crystal & case & method & remark & result \\
\hline
splitting of chemisorbed HF into fluorine and hydrogen adatoms on Mo(110) pre-covered by fluorine at 10.7 atoms/nm² & 1.12 nm² cell & r2SCAN+rVV10//rev-vdW-DF2 & the same calculation in rev-vdW-DF2 missed its lab check on clean surfaces' barriers; the layer has a lower arrangement that the search missed; the layer rearranges into a higher form than its reference, and a lower one may exist; any barrier to entering the layer is left out & ETS relative to the gas-phase reactant -0.16 eV \\
the reaction Ru(acac)3* → Ru(acac)2* + acac* on Ru(0001) & acac: acetylacetonate & rev-vdW-DF2 & this method missed its lab check; DFT didn't follow the whole path & ETS relative to the gas-phase reactant -2.89 eV \\
RhCl(CO)2* dissociation to Rh(CO)2* + Cl* on NH/Rh(111) with 6.0 NH species/nm² & 1.01 nm² cell & r2SCAN+rVV10//rev-vdW-DF2 & the same calculation in rev-vdW-DF2 missed its lab check on clean surfaces' barriers; the barrier may be too high, as the path starts above the reactants' lowest state; the saddle has no imaginary mode on a rigid slab; the slab's lower magnetic state isn't used & ETS relative to the gas-phase reactant -2.86 eV; change in apparent activation energy relative to the clean surface, both measured from the gas phase 1.02 eV \\
reaction Ir(cod)(Cp)* → Ir(cyclo[CCH2CH2CHCHCH2CH2CH])(Cp)* + H* on Ir(111) & cod: 1,5-cyclooctadiene & RPBE//rev-vdW-DF2 & - & ETS relative to the gas-phase reactant 1.96 eV \\